At the r2SCAN ΔSCF on r2SCAN+rVV10 geometries level, a surface Al atom (bonded to 3 N, and to N of the adsorbate; level with the adsorbate-free surface's top heavy atom) beside intact adsorbed Hf(NEtMe)4 on bare (101̄0) face of AlN (adsorbed at a surface density of 0.59 × 10¹⁴ per cm²) (remark: its lab check passed, but had no case like this; partly dissociated, with a bond stretched by over 18%; its calibration, in a metal, may not carry over; at best metastable, as a reacted form is lower) shows an Al 2p3/2 binding energy (referenced to the vacuum level of the adsorbate-free surface, calibrated to one measured line) of 78.04 eV. At the PBEsol ΔSCF on r2SCAN+rVV10 geometries level, a surface Al atom (bonded to 5 O, and to Cl of the adsorbate; 0.3 Å below the adsorbate-free surface's top heavy atom) beside intact adsorbed HfCl4 on clean α-Al₂O₃(11̄02) surface (adsorbed at a surface density of 0.82 × 10¹⁴ per cm²) (remark: its lab check passed, but had no case like this; its calibration, in a metal, may not carry over) shows an Al 2p3/2 binding energy (referenced to the vacuum level of the adsorbate-free surface, calibrated to one measured line) of 79.37 eV. According to RPBE ΔSCF on r2SCAN+rVV10 geometries, a surface Al atom (bonded to 7 Al, and to C of the adsorbate; 0.3 Å above the adsorbate-free surface's top heavy atom) beside the adsorbed product of the step CoCp2 → Co(C5H5)* + C5H5* on pristine Al(111) (adsorbed at a surface density of 0.91 × 10¹⁴ per cm²) (remark: its lab check passed, but had no case like this; the product may have lower forms) has a binding energy of the Al 2p3/2 photoemission line (zero at the Fermi level, calibrated using one measured line) of 73.02 eV and an Al 2p3/2 relative binding energy (substrate line set to zero) of 0.37 eV.